DFT-PBEsol run on RbPbBr3 (space group Pm-3m), at 2 GPa finished: theoretical Eg (direct) = 0.821 eV
DFT-PBEsol run on MgSiO3 (space group R3c) finished: theoretical Eg (direct) = 5.496 eV; vs measured: MgSiO3 (enstatite, Pbca): band gap 8.8 eV (300 K, normal-incidence specular reflectance)